PBEsol run on Ir in Fm-3m, randomly placed W atoms on Ir sites, 5.8 per 100 lattice sites finished: typical W–W NN distance = 3.49 Å, typical interatomic distance from tungsten to the closest iridium atom = 2.66 Å, typical Ir–Ir NN distance = 2.69 Å
r2SCAN+rVV10 run on amorphous GeSe2, reaction Ge-Se + H2 → Ge-H + H-Se of one molecule with one Ge-Se bond, at one 2.56 Å bond picked for a low transition state, with the attacked Ge bonded to 2 Se, and the leaving Se to 2 Ge at an angle of 111° to the bond (remark: a learned potential made the glass; other bonds change too; the highest of 2 saddles; rough, as the saddle's unstable mode wasn't resolved; a higher saddle may lie on the way) finished: ZPE correction to the barrier measured from the separated reactants (free gas and empty glass) = 0.09 eV
PBEsol ΔSCF on r2SCAN+rVV10 geometries run on bare CoSi2(111) slab whose topmost trilayer is Si–Co–Si, Cl atom (in Cl2Sn; bonded to Sn, and to Si of the surface; one of 2 alike) of reacted SnCl4 (split into Cl2Sn (on Co and Si) and 2 × Cl (on Co and Si)), areal coverage of 0.91 per square nanometer (remark: its lab check passed, but had no case like this; other products may be lower) finished: Cl 2p3/2 BE (vs. E_F, one-point calibration to experiment) = 198.70 eV
PBEsol run on amorphous SiO2 with 4.1 OH per nm², band of the Si-O stretch of OH bonded to Si (mixed with the motion of the slab's own bonds; the lower in wavenumber of 2 such; 4 modes per cell) at the reacting site before the step O-H* + Hf(NEtMe)4 → O-Hf(NEtMe)3* + HNEtMe, 1.5 nm² cell (remark: not checked against measurements; one small patch, and a learned potential made the glass; rough, from few k-points) finished: IR intensity per cell summed over both in-plane directions = 580 km/mol
harmonic transition-state theory on rev-vdW-DF2 run on the reaction AlH3(N(CH3)3)* → AlH2(N(CH3)3)* + H* on Al-terminated RuAl(100) precovered with 2.5 Me-amd per nm², 1.61 nm² cell, Me-amd: N,N'-dimethylacetamidinate (remark: this method missed its lab check on clean surfaces' barriers; may be too fast, as any rise to the separated fragments isn't counted) finished: lg(k_fwd/s⁻¹) at 200 °C = 5.1, lg(k_fwd/s⁻¹) at 300 °C = 6.5, lg(k_fwd/s⁻¹) at 400 °C = 7.5
r2SCAN run on non-crystalline In–Ga–Zn oxide with [In]:[Ga]:[Zn] = 1:2:1, O atom (bonded to 2 In, 1 Ga and 1 Zn; 3.38 Å from the defect) at interstitial H (charge +1; as a hydroxyl; nearest metals In at 2.6 Å, Zn at 2.7 Å, In at 2.8 Å, Zn at 2.9 Å and In at 3.0 Å) (remark: not checked against measurements; a learned potential made the glass; without the cell's charged background, about 0.2 eV higher per unit of positive charge; with the core hole its sign may differ) finished: O 1s BE shift (initial state only) vs. mean O BE of the defect-free film = -0.11 eV, initial-state O 1s core-level binding energy shift relative to the same atom in the defect-free structure = 0.31 eV
PBEsol run on Au in Fm-3m, No. 225, Au-site Al impurity at the 60° dislocation (b = 1/2⟨110⟩), Burgers vector b = 1/2⟨110⟩, ξ = ⟨110⟩, glide on (111), linear defect density of 1 per 8.7 Å finished: nearest-neighbor distance of Al in the bulk = 2.84 Å, net charge on the aluminum atom from Löwdin population analysis, in the bulk = -0.88 e
harmonic transition-state theory on optB88-vdW//rev-vdW-DF2 run on the reaction Rh(CH2CHCHCH2)(Cp)* → Rh(CH2CHCHCH)(Cp)* + H* on Rh(111) precovered with 12.7 H per nm², 1.57 nm² cell (remark: the same calculation in rev-vdW-DF2 missed its lab check on clean surfaces' barriers; an adsorbate's ring lies on the surface, and has nearly left its metal; an adsorbed state may be short-lived; may be too fast, as any rise to the separated fragments isn't counted) finished: lg(k_fwd/s⁻¹) at 200 °C = 0.9, lg(k_fwd/s⁻¹) at 300 °C = 3.0, lg(k_fwd/s⁻¹) at 400 °C = 4.5